## zinc-blende ZnS, substitutional Ga impurity at the Zn site
DD-RSH-CAM results
distance from the Ga atom to its nearest neighbour, S (charge -1): 2.46 Å
displacement of the Ga atom from the lattice site (charge -1): 1.35 Å